DFT results

[r²SCAN] monoclinic Cd2 Cu1 Ga1 S4 (010) surface [Cm, monoclinic], 7.8 Å film: surface energy σ = 0.4 J m-2
[HSEsol] orthorhombic Ag4 Cu1 (100) surface [Cmcm, orthorhombic], 4.0 Å film (remark: doubtful: it includes the strain energy of another functional's geometry): surface energy σ = 1.1 J m-2
[r²SCAN] Mg3Pb4Se7 [C2/m], (110) surface, 8.0 Å film: surface energy σ = 0.3 J m-2
[WC] V2CoPd [P4/mmm], (110) surface, 3.7 Å film (remark: doubtful: it includes the strain energy of another functional's geometry): surface energy σ = 2.7 J m-2
[r²SCAN] orthorhombic Bi1 Mg5 Rh6 (010) surface [Cmmm, orthorhombic], 19.8 Å film: surface energy σ = 1.8 J m-2
[HSE] tetragonal Sb5 Sc4 Ti1 (110) surface [I4/mmm, tetragonal], 11.5 Å film (remark: doubtful: it includes the strain energy of another functional's geometry): surface energy σ = 0.5 J m-2
[EAM (force field)] Pt3Pd2 [I4/mmm], (110) surface, 3.9 Å film: surface energy σ = 2.2 J m-2
[r2SCAN+rVV10] rhombohedral Mg1 S2 Sc1 (11-20) surface [R-3m, rhombohedral], 9.0 Å film: surface energy σ = 1.2 J m-2